HSE12s run on Nb3Al2 (P4/mbm), (100) surface, 7.0 Å film finished: work function = 4.2 eV
DFT-PBEsol run on MgRhSi₂ (Cmcm), (010) facet, 17.9 Å thick film finished: work function = 3.6 eV
DFT-r2SCAN run on Zr₂InN (R3̄m), (112̄0) facet, 4.9 Å thick film finished: work function = 3.5 eV
DFT-PBEsol run on GdNiAl (P6̄2m), (101̄0) facet, 5.9 Å thick film finished: work function = 2.9 eV
WC run on LaAuAs, (11-20) film, about 9 Å thick (on the ordered crystal's own axes) finished: work function = 3.8 eV
DFT-PBEsol run on Pd₃Ag₄ (Immm), (010) facet, 9.9 Å thick film finished: work function = 4.9 eV
SCAN+rVV10 run on ZrRhPdAl (I4̄m2), (100) facet, 8.3 Å thick film finished: work function = 4.1 eV
DFT-HSE06 run on IrCo₂AgAl₄ (R3̄m), (112̄0) facet, 4.2 Å thick film finished: work function = 4.7 eV
HSE03 run on PdNi4 (I4/m), (110) surface, 8.0 Å film (remark: doubtful: the run may have ended in a false, metastable or unconverged electronic or spin state) finished: work function = 4.1 eV
DFT-r2SCAN run on LaYIrGa (Amm2), (010) facet, 4.2 Å thick film finished: work function = 2.3 eV
DFT-HSE06 run on V2MoGe6 (C222), (001) surface, 6.6 Å film finished: work function = 4.2 eV
DFT-HSE06 run on YFeB (P4/nmm), (100) surface, 7.0 Å film (remark: doubtful) finished: work function = 3.5 eV